First-principles data

- In3AlAs4 in P-43m, #215, Pt_i center, an ordered alloy: HSE06 minimum Pt–As interatomic distance in charge state +1 2.40 angstrom, minimum Pt–Al interatomic distance in charge state 0 2.50 angstrom